r2SCAN meta-GGA gives V₂Cr₃Ge (space group P6₃/mmc) an optical absorption per unit volume of a small spherical particle in water between 400 and 700 nm of 8.7 μm²/μm³ and an optical absorption per unit volume of a small spherical particle in water between 700 and 1350 nm of 2.9 μm²/μm³.
r2SCAN meta-GGA gives RhGa₂Ge (space group Cmcm) an optical absorption per unit volume of a small spherical particle in water between 400 and 700 nm of 11 μm²/μm³ and an optical absorption per unit volume of a small spherical particle in water between 700 and 1350 nm of 3.0 μm²/μm³.
r2SCAN meta-GGA gives Sc4GeTeSe2 (space group P2/m) an optical absorption per unit volume of a small spherical particle in water between 400 and 700 nm of 18 μm²/μm³ and an optical absorption per unit volume of a small spherical particle in water between 700 and 1350 nm of 11 μm²/μm³.
r2SCAN meta-GGA predicts that Ir2CuB2 (space group I4/mmm) has an optical absorption per unit volume of a small spherical particle in water between 400 and 700 nm of 9.8 μm²/μm³ and an optical absorption per unit volume of a small spherical particle in water between 700 and 1350 nm of 5.5 μm²/μm³.
r2SCAN meta-GGA predicts that MnCoAlSi (space group Pmmm) has an optical absorption per unit volume of a small spherical particle in water between 400 and 700 nm of 15 μm²/μm³ and an optical absorption per unit volume of a small spherical particle in water between 700 and 1350 nm of 7.2 μm²/μm³.
r2SCAN meta-GGA predicts that SrGa₂Al₆ (space group P4/mmm) has an optical absorption per unit volume of a small spherical particle in water between 400 and 700 nm of 6.8 μm²/μm³ and an optical absorption per unit volume of a small spherical particle in water between 700 and 1350 nm of 2.5 μm²/μm³.
r2SCAN meta-GGA gives GdRuGa₃ (space group Pm3̄m) an optical absorption per unit volume of a small spherical particle in water between 400 and 700 nm of 14 μm²/μm³ and an optical absorption per unit volume of a small spherical particle in water between 700 and 1350 nm of 4.5 μm²/μm³.
r2SCAN meta-GGA predicts that NiRhCuIn (space group F4̄3m) has an optical absorption per unit volume of a small spherical particle in water between 400 and 700 nm of 21 μm²/μm³ and an optical absorption per unit volume of a small spherical particle in water between 700 and 1350 nm of 5.2 μm²/μm³.
r2SCAN meta-GGA gives BaCu₂Se₃ (space group P2₁/m) an optical absorption per unit volume of a small spherical particle in water between 400 and 700 nm of 19 μm²/μm³ and an optical absorption per unit volume of a small spherical particle in water between 700 and 1350 nm of 11 μm²/μm³.
r2SCAN meta-GGA predicts that CaLa₂Au₂ (space group P4/mbm) has an optical absorption per unit volume of a small spherical particle in water between 400 and 700 nm of 37 μm²/μm³ and an optical absorption per unit volume of a small spherical particle in water between 700 and 1350 nm of 5.7 μm²/μm³.
r2SCAN meta-GGA predicts that LaRhZn₂ (space group Pmmn) has an optical absorption per unit volume of a small spherical particle in water between 400 and 700 nm of 17 μm²/μm³ and an optical absorption per unit volume of a small spherical particle in water between 700 and 1350 nm of 5.6 μm²/μm³.
r2SCAN meta-GGA gives Mo₂Ru₅GaB₂ (space group P4/mbm) an optical absorption per unit volume of a small spherical particle in water between 400 and 700 nm of 8.7 μm²/μm³ and an optical absorption per unit volume of a small spherical particle in water between 700 and 1350 nm of 2.7 μm²/μm³.
r2SCAN meta-GGA predicts that ScRhPtGa (space group I4̄m2) has an optical absorption per unit volume of a small spherical particle in water between 400 and 700 nm of 17 μm²/μm³ and an optical absorption per unit volume of a small spherical particle in water between 700 and 1350 nm of 3.9 μm²/μm³.
r2SCAN meta-GGA predicts that Ag₄Zn₂Ga (space group Cmmm) has an optical absorption per unit volume of a small spherical particle in water between 400 and 700 nm of 15 μm²/μm³ and an optical absorption per unit volume of a small spherical particle in water between 700 and 1350 nm of 3.6 μm²/μm³.
r2SCAN meta-GGA gives CaY₄Pd₁₅ (space group P4/mmm) an optical absorption per unit volume of a small spherical particle in water between 400 and 700 nm of 9.3 μm²/μm³ and an optical absorption per unit volume of a small spherical particle in water between 700 and 1350 nm of 6.6 μm²/μm³.
r2SCAN meta-GGA predicts that Fe4Pt5 (space group I4/mmm) has an optical absorption per unit volume of a small spherical particle in water between 400 and 700 nm of 11 μm²/μm³ and an optical absorption per unit volume of a small spherical particle in water between 700 and 1350 nm of 3.9 μm²/μm³.
r2SCAN meta-GGA predicts that L12 Ti₃Hg has an optical absorption per unit volume of a small spherical particle in water between 400 and 700 nm of 16 μm²/μm³ and an optical absorption per unit volume of a small spherical particle in water between 700 and 1350 nm of 4.6 μm²/μm³.
r2SCAN meta-GGA predicts that Ta2PtCu (space group Pmm2) has an optical absorption per unit volume of a small spherical particle in water between 400 and 700 nm of 10 μm²/μm³ and an optical absorption per unit volume of a small spherical particle in water between 700 and 1350 nm of 5.0 μm²/μm³.
r2SCAN meta-GGA gives Sr₂Pd₅Sn₄ (space group Fmmm) an optical absorption per unit volume of a small spherical particle in water between 400 and 700 nm of 23 μm²/μm³ and an optical absorption per unit volume of a small spherical particle in water between 700 and 1350 nm of 7.7 μm²/μm³.
r2SCAN meta-GGA predicts that bcc As has an optical absorption per unit volume of a small spherical particle in water between 400 and 700 nm of 4.3 μm²/μm³ and an optical absorption per unit volume of a small spherical particle in water between 700 and 1350 nm of 1.1 μm²/μm³.
r2SCAN meta-GGA gives HfMnPt₆ (space group P4/mmm) an optical absorption per unit volume of a small spherical particle in water between 400 and 700 nm of 8.6 μm²/μm³ and an optical absorption per unit volume of a small spherical particle in water between 700 and 1350 nm of 4.3 μm²/μm³.
r2SCAN meta-GGA gives MnNi5Ge (space group P4/mmm) an optical absorption per unit volume of a small spherical particle in water between 400 and 700 nm of 14 μm²/μm³ and an optical absorption per unit volume of a small spherical particle in water between 700 and 1350 nm of 4.3 μm²/μm³.
r2SCAN meta-GGA predicts that SrMgPt2Al2 (space group P-3m1) has an optical absorption per unit volume of a small spherical particle in water between 400 and 700 nm of 26 μm²/μm³ and an optical absorption per unit volume of a small spherical particle in water between 700 and 1350 nm of 3.2 μm²/μm³.
r2SCAN meta-GGA predicts that LaPtGa (space group P6̄m2) has an optical absorption per unit volume of a small spherical particle in water between 400 and 700 nm of 23 μm²/μm³ and an optical absorption per unit volume of a small spherical particle in water between 700 and 1350 nm of 6.1 μm²/μm³.